DFT results

Crystal & Space group & Case & Theory & Work function [eV] \\
\hline
(001)-oriented La6Ge2Te3Se surface & C2/m, No. 12 & outermost layer Se, subsurface La & r2SCAN+rVV10 & 3.8 \\
(0001)-oriented Ba6Pd2Ag surface & P-31m, No. 162 & outermost layer half a plane of Ag, subsurface 3 Ba & r²SCAN & 2.7 \\
Cu3MgFe2O8 & R-3m & (10-11) surface, ending in Cu over Fe & r²SCAN & 5.1 \\
(10-11)-oriented BaPdSb surface & P-6m2, No. 187 & outermost layer Pd, subsurface Ba & r2SCAN+rVV10 & 3.5 \\